First-principles data

crystal & space group & case & theory & remark & three-axis-averaged transverse orbital Δρ/ρ(0) at Bℓ = 100 T nm (ℓ the mean free path) [%] & three-axis-averaged transverse orbital Δρ/ρ(0) at Bℓ = 1000 T nm (ℓ the mean free path) [%] & orbital Δρ/ρ (B ∥ I, three-axis average, Bℓ = 100 T nm) [%] & orbital Δρ/ρ (B ∥ I, three-axis average, Bℓ = 1000 T nm) [%] \\
\hline
Zr₅Sn₃P & No. 193 & r2SCAN-optimized geometry & HSE06 + Boltzmann transport with a constant mean free path & not checked against measurements & 4.7 & 95 & 2.2 & 27 \\
Li₂Ca₂Ta₃O₁₀ & No. 139 & r2SCAN-optimized geometry & r2SCAN + Boltzmann transport with a constant mean free path & not checked against measurements & 0.73 & 44 & 0.052 & 0.45 \\
Li₂PtGa & No. 216 & r2SCAN-optimized geometry & LAK + Boltzmann transport with a constant mean free path & not checked against measurements & 0.36 & 16 & 0.20 & 7.1 \\
NbBe₁₂ & No. 139 & r2SCAN-optimized geometry & HSE06 + Boltzmann transport with a constant mean free path & not checked against measurements & 2.2 & 47 & 1.1 & 24 \\
Ta3Ni2Si & Fd-3m & r2SCAN structure & HSE06 + Boltzmann transport with a constant mean free path & not checked against measurements & 5.8 & 110 & 3.8 & 44 \\
LuNiGa₂ & No. 63 & crystal structure from r2SCAN, cell edges a, c, b in order of increasing length & HSE06 + Boltzmann transport with a constant mean free path & not checked against measurements & 1.5 & 29 & 0.40 & 9.2 \\
bcc vanadium metal & - & r2SCAN-optimized geometry & PBEsol + Boltzmann transport with a constant mean free path & not checked against measurements & 0.15 & 8.2 & 0.072 & 2.6 \\
Hg3Tl & Pm-3m & r2SCAN structure & LAK + Boltzmann transport with a constant mean free path & not checked against measurements & 1.4 & 26 & 0.98 & 14 \\
Pt2CuAl & P4/mmm & r2SCAN structure & r2SCAN + Boltzmann transport with a constant mean free path & not checked against measurements & 1.7 & 58 & 0.81 & 21 \\
CaAg₂ & No. 74 & relaxed using the r2SCAN functional, a the shortest axis and c the longest & HSE06 + Boltzmann transport with a constant mean free path & not checked against measurements & 2.6 & 50 & 1.6 & 24 \\
SrNi₂Ge₂ & No. 139 & r2SCAN-optimized geometry & r2SCAN + Boltzmann transport with a constant mean free path & not checked against measurements & 1.3 & 32 & 0.78 & 14 \\
YPb₂ & No. 63 & structure optimized with r2SCAN, axes chosen so that b > a > c & PBEsol + Boltzmann transport with a constant mean free path & not checked against measurements & 2.8 & 60 & 1.4 & 27 \\
ZrCo3B2 & P6/mmm & r2SCAN structure & PBEsol + Boltzmann transport with a constant mean free path & not checked against measurements; the lattice has imaginary phonons at 295 K in one or more functionals & 1.6 & 39 & 0.91 & 17 \\
alpha-MgPd₃ & - & r2SCAN-optimized geometry & LAK + Boltzmann transport with a constant mean free path & not checked against measurements & 2.6 & 55 & 1.0 & 17 \\
BaPtSi & No. 198 & r2SCAN-optimized geometry & LAK + Boltzmann transport with a constant mean free path & not checked against measurements & 0.87 & 46 & 0.42 & 15 \\
NaSn2As2 & R-3m & r2SCAN structure & r2SCAN + spin-orbit coupling + Boltzmann transport with a constant mean free path & not checked against measurements; without dispersion, so weakly bound layers or chains may lie too far apart & 0.92 & 40 & 0.54 & 21 \\
CaPtGe2 & Immm & r2SCAN structure, axes a < b < c & HSE06 + Boltzmann transport with a constant mean free path & not checked against measurements & 2.2 & 49 & 1.3 & 27 \\
Mg₃Ir & No. 194 & r2SCAN-optimized geometry & r2SCAN + spin-orbit coupling + Boltzmann transport with a constant mean free path & not checked against measurements & 1.9 & 41 & 0.59 & 11 \\
B19 Mg₀.₅Cd₀.₅ & - & relaxed using the r2SCAN functional, b the shortest axis and c the longest & r2SCAN + Boltzmann transport with a constant mean free path & not checked against measurements & 3.6 & 81 & 1.6 & 33 \\
L12 Pt₃Zn & No. 221 & r2SCAN-optimized geometry & PBEsol + Boltzmann transport with a constant mean free path & not checked against measurements & 0.85 & 33 & 0.36 & 9.9 \\
SrHgPb & No. 186 & r2SCAN-optimized geometry & HSE06 + Boltzmann transport with a constant mean free path & not checked against measurements & 6.8 & 180 & 2.1 & 23 \\
La2Ni5B4 & C2/m & r2SCAN structure, axes b < c < a & LAK + Boltzmann transport with a constant mean free path & not checked against measurements & 1.3 & 40 & 0.56 & 19 \\
rock-salt TaC & Fm-3m & r2SCAN structure & HSE06 + Boltzmann transport with a constant mean free path & not checked against measurements & 0.23 & 10 & 0.098 & 2.9 \\
C11b Zr₂Cu & - & r2SCAN-optimized geometry & r2SCAN + spin-orbit coupling + Boltzmann transport with a constant mean free path & not checked against measurements; the lattice has imaginary phonons at 295 K in one or more functionals & 1.8 & 48 & 0.83 & 16 \\